First-principles data

ωB97X-D3(BJ) gives gaseous SbMe2(SMe) (name: (methanethiolato)dimethylantimony) a Hirshfeld charge on the Sb atom of 0.28 e, a Hirshfeld charge on each methyl ligand of -0.07 e and a Hirshfeld charge on the methanethiolato ligand of -0.13 e.

ωB97X-D3(BJ) gives gaseous SbFBr (name: bromofluoroantimony) a Hirshfeld charge on the Sb atom of 0.41 e, a Hirshfeld charge on the F atom of -0.26 e, a Hirshfeld charge on the Br atom of -0.14 e, a Hirshfeld spin population on the Sb atom of 0.86, a Hirshfeld spin population on the F atom of 0.06 and a Hirshfeld spin population on the Br atom of 0.09.

ωB97X-D3(BJ) gives gaseous SbS2⁻ (singlet, anion of: antimony disulfide) a Hirshfeld charge on the Sb atom of 0.10 e and a Hirshfeld charge on each S atom of -0.55 e.

ωB97X-D3(BJ) gives gaseous SbI (name: antimony monoiodide) a Hirshfeld charge on the Sb atom of 0.11 e, a Hirshfeld charge on the I atom of -0.11 e, a Hirshfeld spin population on the Sb atom of 1.79 and a Hirshfeld spin population on the I atom of 0.21.